First-principles data

PBEsol gives ScInAlN3 (P3m1) a CBM effective mass of 0.26 m_e. GLLB-SC predicts that Hf2SnS4Se2 (P3m1) (at 2 GPa) has a CBM effective mass of 0.48 m_e. LDA gives In4AlP3As2 (Imm2) a CBM effective mass of 0.05 m_e. revTPSS gives FeBiTe (P2_1/c) (on the lattice of FeSbTe) (remark: doubtful) a CBM effective mass of 0.82 m_e. PBEsol predicts that LiHg2InSe2S2 (P-4) has a CBM effective mass of 0.10 m_e. r2SCAN-L gives Ag3Cd2PO6 (C2/m) a CBM effective mass of 0.33 m_e. rVV10 predicts that hcp Ar (P63/mmc) has a CBM effective mass of 0.54 m_e. Experiment gives Ar (solid, Fm-3m) an electron mass of 0.5 m_e (from Wannier series of Xe impurity, impurity exciton spectra). PBEsol predicts that AgAlGeS4 (I-4) (+1% uniaxial strain along [001]) has a CBM effective mass of 0.34 m_e. PBEsol gives Mg2ZnCdO4 (C2/m) a CBM effective mass of 0.24 m_e. PBEsol gives LaYbSe2S (Cmc2_1) (+2.25% uniaxial strain along [010], other dimensions held) a CBM effective mass of 0.55 m_e. LDA gives Ga4TeSe3 (P63mc) (+1% uniaxial strain along [1-100]) a CBM effective mass of 0.06 m_e. r2SCAN+rVV10 gives PbS (lead sulfide) (R3m) a CBM effective mass of 0.88 m_e. In experiments on PbS (Fm-3m), the electron mass is 0.1 m_e. r2SCAN-L gives Bi2Te2ICl (P3m1) a CBM effective mass of 0.27 m_e. HSE06 gives Na2YAsO4 (P2/m) a CBM effective mass of 0.46 m_e. HSE06 predicts that Hf2Ni2AlAs (I-42d) (+1% uniaxial strain along [001]) (remark: doubtful: the result may have an error that comes from the set-up or the analysis) has a CBM effective mass of 0.44 m_e. HLE16 predicts that CuGaOS (P2_1/c) has a CBM effective mass of 0.31 m_e. PBEsol gives KTaO3 (Pm-3m) (-1% biaxial strain in the (110) plane) a CBM effective mass of 0.38 m_e. As measured, unstrained KTaO3 (perovskite, Pm-3m) has an electron mass of 0.8 m_e (density-of-states, Seebeck coefficient). r²SCAN predicts that ZnS (zinc sulfide) (P6_3mc) (-1.2% uniaxial strain along [11-20]) has a CBM effective mass of 0.20 m_e. As measured, unstrained ZnS (hexagonal (C6v)) has an electron mass of 0.28 m_e (single crystal). HSE06 gives Cs2AuH5 (I4mm) (-3% biaxial strain in the (001) plane, other dimensions held) a CBM effective mass of 0.70 m_e. r²SCAN predicts that MgHgZn2TeSe3 (Cm) (-3% biaxial strain in the (001) plane) has a CBM effective mass of 0.13 m_e. r²SCAN gives Ba2CoZnO2S2 (P3m1) a CBM effective mass of 2.56 m_e. r²SCAN gives ZrTi3O8 (Pm) (-1.2% uniaxial strain along [010]) (remark: doubtful) a CBM effective mass of 4.64 m_e. LDA predicts that a sheet of SnSe (remark: doubtful) has a CBM effective mass of 0.09 m_e. rVV10 predicts that C10H4F3NO2S (P2_1/c) (at 2 GPa) (remark: doubtful) has a CBM effective mass of 6.95 m_e. EV93 predicts that CO2 (carbon dioxide) (Pbcn) (at 6 GPa) (remark: doubtful) has a CBM effective mass of 2.31 m_e. PBEsol predicts that Ag2VPO6 (C2/m) (+1% biaxial strain in the (100) plane) (remark: doubtful) has a CBM effective mass of 3.77 m_e. PBEsol predicts that K2O (potassium oxide) (P4_2/mnm) has a CBM effective mass of 0.37 m_e. PBEsol predicts that PbAg2GeO4 (I222) (at 12 GPa) has a CBM effective mass of 0.72 m_e. PBEsol gives Mg2Cd2S3Se (Pmm2) a CBM effective mass of 0.18 m_e. PBEsol gives PbZrP2O8 (C2/m) (on the lattice of BaZrP2O8) (remark: doubtful) a CBM effective mass of 1.36 m_e. PBEsol predicts that Sc2GaF9 (P-3m1) (-3.6% uniaxial strain along [0001], other dimensions held) (remark: doubtful: two programs disagree under PBEsol) has a CBM effective mass of 3.78 m_e. PBEsol predicts that LaGeO2Br (I4mm) has a CBM effective mass of 0.57 m_e.